Calculated properties

[vdW-DF2] moncheite (platinum ditelluride) (remark: doubtful: it relaxed to a cell whose proportions differ from the given one's by over 8%): density of states within about 0.2 eV of the Fermi energy = 0.413 states/eV per atom, average electron speed at the Fermi level = 4.169 10⁵ m/s